Calculated properties

Within SOGGA11-X, tetragonal NaHg2AlS4 [I-42m, No. 121] is found to have a calculated bandgap energy of 3.73 eV.
tetragonal AlGe2Sb [I-42d, No. 122] (-0.8% biaxial strain in the (001) plane) was studied in r²SCAN, where its volume equals 26.2 Å³ per atom.
cubic Sn3Pb [Pm-3m, No. 221] was studied in GGA-PBEsol, where its crystal density equals 8.543 g/cm³, its mean nearest-neighbour distance equals 3.383 Å, its lattice parameter along the a axis equals 4.784 Å, its average nearest-neighbor distance around Pb (CN = 12) equals 3.383 Å and its average nearest-neighbor distance around Sn (CN = 12) equals 3.383 Å.
Within AM05, Li3Y2ScS3Te3 [P31m] is found to have a conduction-band effective mass of 1.11 mₑ.
AgGaC4P2N2 [Cmm2] was studied in PET-OMAD-S (machine-learned potential) (remark: without LO-TO splitting), where its ω_max(Γ) equals 2241 1/cm.
rhombohedral Mg2Cd3S5 [R3m, No. 160] (+1.5% biaxial strain in the (0001) plane, other dimensions held) was studied in AM05, where its strain energy equals 4.402 meV/atom and its average in-plane stress (tensile positive) equals 1.861 GPa.
trigonal RbPtO6Br [P312, No. 149] (on the lattice of RbPtO6I) was studied in GGA-PBEsol (remark: doubtful), where its static dielectric constant κ equals 12.2.
Within TASK, CsClF6 [R-3] is found to have a calculated smallest direct gap of 3.978 eV.
Within GGA-PBEsol, tetragonal KNaMg2As2 [P4mm, No. 99] (remark: doubtful) is found to have a hole effective mass m_h* harmonically averaged over directions of 0.298 mₑ.
tetragonal MgAg2SiS4 [P-42m, No. 111] was studied in r²SCAN, where its θ_D from the mean sound velocity equals 267.3 K.
orthorhombic CaO4Br2 [Ccce, No. 68] was studied in PBEsol+D3(BJ) (remark: doubtful: it relaxed to a cell whose proportions differ from the given one's by over 8%), where its lowest Γ-point phonon frequency excluding acoustic modes (imaginary reported as negative) equals 69.33 1/cm.
Within PBEsol+U, trigonal Cd5ZnSe2Te4 [P3m1, No. 156] is found to have a volume of 31.1 Å³ per atom.
alpha-Zn2V2O7 (+0.75% shear strain between [010] and [100]) was studied in HISS, where its calculated bandgap energy equals 4.68 eV.
Within DD-PBE0, orthorhombic Sc2In3AlN6 [Cmmm, No. 65] is found to have a calculated smallest direct gap of 2.044 eV.
Within GGA-PBEsol, rhombohedral CdZrN2 [R-3m, No. 166] is found to have an enthalpy of formation of -0.80 eV per atom.
tetragonal Co2FePd5 [I4/mmm, No. 139] was studied in HSEsol, where its volume equals 13.8 Å³ per atom.